r2SCAN+U+rVV10 gives LiVCl4 [P-1] a vanadium 3d occupation number per atom of 3.4, a barycentre of the filled part of the V 3d band referenced to the valence band edge Ev of -2.01 eV, a chlorine 3p occupation number per atom of 5.5 and a barycentre of the filled part of the Cl 3p band referenced to the valence band edge Ev of -2.61 eV.